Calculated properties

Calculations on yttrium molybdenum oxide (YMoO3) (space group Pnma, orthorhombic) with HSE06, on the structure from r2SCAN, of the electrons alone, at long wavelengths yield a RI of 2.334 and a n_max − n_min of 0.141.

With r2SCAN, of the electrons alone, at long wavelengths, we obtain for Tl2Te3O7 (space group P-1) a RI of 2.168 and a n_max − n_min of 0.273.

With r2SCAN, of the electrons alone, at long wavelengths, we obtain for lutetium copper sulfide (LuCu3S3) (space group R-3, rhombohedral) a RI of 2.945 and a n_max − n_min of 0.150.

With r2SCAN, of the electrons alone, at long wavelengths, we obtain for NaYP4O12 (space group C2/c, monoclinic) a RI of 1.625 and a n_max − n_min of 0.022.

With HSE06, on the structure from r2SCAN+U, of the electrons alone, at long wavelengths, we obtain for CaCoSi2O6 (space group C2/c, monoclinic) a RI of 1.737 and a n_max − n_min of 0.034.

Experiment gives LuPO4 (I41/amd) a refractive index of 1.855 (at 589 nm, along c). With HSEsol, of the electrons alone, at long wavelengths, we obtain for zircon-type LuPO4 a RI of 1.757 and a n_max − n_min of 0.089.

Calculations on magnesium titanium nitride (MgTiN2) (space group R-3m, rhombohedral) with HSEsol, of the electrons alone, at long wavelengths yield a RI of 2.929 and a n_max − n_min of 0.632.

With r2SCAN, of the electrons alone, at long wavelengths, we obtain for CsAsF4 (space group P21) a RI of 1.468 and a n_max − n_min of 0.063.